r²SCAN on r²SCAN+rVV10 geometries run on clean monoclinic ZrO₂(-111) surface, surface Zr atom (bonded to 6 O and H; 1.1 Å below the adsorbate-free surface's top heavy atom) beside intact adsorbed SiH2(NEt2)2, coverage 0.75 per nm² finished: Bader charge of Zr (ground state) = 2.62 e, Bader charge of Zr (with the core hole, counting its charge) = 2.65 e